First-principles data

crystal & space group & system & method & N(E) within ~0.4 eV of E$_{F}$ [states/eV per atom] & spin polarization near E$_{F}$ [%] & cell spin magnetic moment [μB] & maximum spin magnetic moment on a single atom [μB] \\
\hline
FeMnAl$_{2}$ & P4/mmm, No. 123 & Ni on the Fe site (Ni$_{\mathrm{Fe}}$), 1 of 8 replaced & DFT-PBEsol & 0.828 & -36.19 & 17.95 & 2.221 \\